Calculated properties

Cd6S3TeSe2 (#157), (10-10) face, thickness t = 6.5 Å by GGA-PBE → surface energy per unit area 0.27 J/m^2
TiO2 (#62), (0 0 1) face, thickness t = 18.0 Å by LDA+U → electron affinity χ 3.79 eV [expt.: TiO2 (rutile, P42/mnm): electron affinity = 4 eV (single crystal, vacuum-reduced n-type, derived using Au work function 4.9 eV, Au Schottky barrier height)]
HfZrCN (#160), (11-20) face, thickness t = 6.5 Å by GGA-PBEsol → mean nearest-neighbour (NN) spacing 2.133 Å, film thickness (nucleus to nucleus) 4.802 Å, closest atom–atom distance 2.098 Å
Mg2GeSnN4 (#7) by MACE-MPA-0 (machine-learned potential) → G_VRH 63.28 GPa, aggregate Young's modulus Y (VRH) 163.7 GPa, largest normal-mode wavenumber at the simulation cell's Brillouin-zone center 649.4 1/cm
NaLiAl2Se4 (#20), (1 1 0) face, thickness t = 13.2 Å by r2SCAN+rVV10 → electron affinity χ 2.81 eV
Be6MnFeCo2Zn6 (I-42m) by LDA → heat of formation -0.04 eV atom⁻¹
HfO2 (#137), (1 0 0) face, thickness t = 7.2 Å by PBE+rVV10L (remark: doubtful: it includes the strain energy of another functional's geometry) → surface energy per unit area 1.26 J/m^2
In3GaSe4 (#8), sheet, 1 layer thick by LDA → calculated electronic band gap 1.45 eV
Te11Se (P1), neutral O interstitial, 36-atom cell, Te-rich by GGA-PBEsol → formation enthalpy -0.43 eV
cubic SrF2, (1 1 1) face, thickness t = 10.0 Å by GGA-PBEsol → electron affinity χ 1.29 eV
Mo4S3Te4Se (#6) by PET-OMat-S (machine-learned potential) (remark: doubtful: it includes the strain energy of another functional's geometry) → heat of formation -0.52 eV atom⁻¹
Co, (10-10) film, about 11 Å thick, with Rh for the outermost Co by GGA-PBEsol → net magnetization 1.50 μ_B/atom
TiTa2Si6 (C222), (001) surface, 19.7 Å film by GGA-PBEsol → near-Fermi-level density of states (DOS, window half-width ≈ 0.2 eV) 0.487 states/eV per atom
CdZnTe2 (#156) by r²SCAN → volume 31.8 A^3/atom
InGaO3 (#148), (0001) face, thickness t = 18.6 Å by LDA → mean nearest-neighbour (NN) spacing 1.970 Å, film thickness (nucleus to nucleus) 16.63 Å, closest atom–atom distance 1.902 Å
rock-salt PbSe (#225), (1 1 0) face, thickness t = 11.0 Å by GGA-PBE → electron affinity χ 4.33 eV [expt.: PbSe (Fm-3m): electron affinity = 4.2 eV]
NiSi2 (#225), (1 1 1) face, thickness t = 15.6 Å by GGA-PBEsol → surface energy per unit area 1.22 J/m^2
layered LiMoO2 (#166), (11-20) face, thickness t = 4.1 Å by GGA-PBE → near-Fermi-level density of states (DOS, window half-width ≈ 0.2 eV) 0.494 states/eV per atom
Zr2Ir (#140), (1 0 1) face, thickness t = 8.5 Å by r²SCAN → work function φ 3.73 eV
Ta2O5 (#59), (0 1 0) face, thickness t = 19.7 Å by r²SCAN → calculated electronic band gap 1.39 eV [expt.: bulk Ta2O5 (phase not stated): band gap = 3.9 eV]
FeCo2Se4 (#12), (0 0 1) face, thickness t = 5.4 Å by GGA-PBE → net magnetization 0.50 μ_B/atom
CuPt-ordered Ga2PAs, point defect V_Ga⁰ (next to 3 As and 1 P), 28 atoms/cell by GGA-PBEsol (remark: doubtful) → total magnetic moment per cell 0.000 μB, maximum local spin moment 0.000 μB
antifluorite Li2S (#225), (1 1 0) face, thickness t = 8.1 Å by rSCAN → electron affinity χ 1.68 eV
Al2NP (#156), (11-20) face, thickness t = 10.5 Å by GGA-PBE → surface energy per unit area 0.17 J/m^2
GeSiCSn (#186), point defect V_C⁰, 32-atom simulation cell, with respect to the elemental phases by PET-MAD-S 1.6 (machine-learned potential) → formation enthalpy 0.42 eV
ZnGeN2 (R3m), O substituting for N (next to 3 Ge and 1 Zn), 1 in 14 by PBE+D3 (remark: doubtful: it includes the strain energy of another functional's geometry) → substitution energy -0.87 eV
Ga5AlP2As4 (#146), point defect V_P⁰ (next to 4 Ga), 24-atom simulation cell, with respect to the elemental phases by PET-OMat-S (machine-learned potential) → formation enthalpy 3.08 eV
MgZn4S5 (R3m), (11-20) surface, 3.9 Å film by HSEsol → calculated electronic band gap 4.15 eV
NbMoS4 (#12), sheet, number of layers: 2 by PBE+D3(BJ) → near-Fermi-level density of states (DOS, window half-width ≈ 0.2 eV) 0.488 states/eV per atom
CoAgAl (#156), point defect Li_Ag, 1 in every 9 substituted by GGA-PBEsol → a-axis lattice constant 2.749 Å, cell length c 6.295 Å, average nearest-neighbor distance at the 12-coordinate dopant site 2.769 Å, per-atom volume change ΔV/V0 -0.757 %
orthorhombic FeB4, (0 0 1) face, thickness t = 6.0 Å by LDA (remark: doubtful: it includes the strain energy of another functional's geometry) → surface energy per unit area 2.79 J/m^2
InGaAl2P4 (#6) by PBE0 → calculated electronic band gap 2.99 eV